Computed values

Q: What does r2SCAN give for CdTe–ZnTe alloy (50% ZnTe) doped with P to 10^17 cm⁻³ and grown at 1000 °C at anion share 0 (remark: in holes, at the solubility limit)?
A: The log10 of the doping limit per cm³ is 20.16.

Q: What does r2SCAN give for SnSe, doped with 10^20.42 cm⁻³ Na, grown at 450 °C with anion share 1 (remark: in holes, at the solubility limit)?
A: The log10 of the doping limit per cm³ is 20.29.